Calculated properties

crystal & space group & functional & minimum optical phonon frequency ω$_{min}$ at the Γ point (imaginary modes negative) [cm^-1] \\
\hline
Si$_2$TaTi & P$\bar{6}$m2 & PET-OMAD-S (machine-learned potential) & 145.4 \\
MgO$_2$Zn & P3m1 & BLYP & 133.1 \\